First-principles data

Within r2SCAN meta-GGA, a (110) slab of tetragonal Nb5Ru in P4/mmm, No. 123 (t_film = 9.1 Å) is found to have a specific surface energy of 2.42 J m⁻². Within MACE-MPA-0+D3(BJ) (machine-learned potential), a (10-10) slab of α-uranium trioxide in P-3m1, No. 164 (t_film = 19.5 Å) is found to have a specific surface energy of 0.71 J m⁻². A (001) slab of orthorhombic HfTa5Mo6 in Immm, No. 71 (t_film = 20.4 Å) was studied in r2SCAN meta-GGA, where its specific surface energy equals 2.85 J m⁻². The (100) surface of SmSF in P4/nmm (3.9 Å film) was studied in DFT (PBEsol), where its specific surface energy equals 0.49 J m⁻². Within HSE06 hybrid DFT, the (10-10) surface of Mg3RhCu2In3 in P-62m (19.7 Å film) (remark: doubtful: it includes the strain energy of another functional's geometry) is found to have a specific surface energy of 0.85 J m⁻². Within r2SCAN meta-GGA, a (100) slab of tetragonal Sr2TeH2 in I4/mmm, No. 139 (t_film = 6.2 Å) is found to have a specific surface energy of 1.02 J m⁻². Within MEAM (force field), a (101) slab of tetragonal Fe2Al in I4/mmm, No. 139 (t_film = 13.6 Å) is found to have a specific surface energy of 2.15 J m⁻². A (11-20) slab of rhombohedral Rh2Co5Ni in R3m, No. 160 (t_film = 3.8 Å) was studied in SevenNet-0 (machine-learned potential), where its specific surface energy equals 2.42 J m⁻². A (10-10) slab of hexagonal Zr6SnBi2 in P-62m, No. 189 (t_film = 6.7 Å) was studied in DFT (PBEsol), where its specific surface energy equals 1.45 J m⁻². A (11-20) slab of rhombohedral BaPd2Au in R-3m, No. 166 (t_film = 11.6 Å) was studied in HSE06 hybrid DFT (remark: doubtful: it includes the strain energy of another functional's geometry), where its specific surface energy equals 0.80 J m⁻². A (010) slab of monoclinic Sr5N2S2 in C2/m, No. 12 (t_film = 9.7 Å) was studied in r2SCAN meta-GGA, where its specific surface energy equals 0.65 J m⁻². Within PET-OMAD-S+D3(BJ) (machine-learned potential), a (001) slab of monoclinic IrSiTe in P2_1/c, No. 14 (t_film = 5.8 Å) is found to have a specific surface energy of 1.43 J m⁻².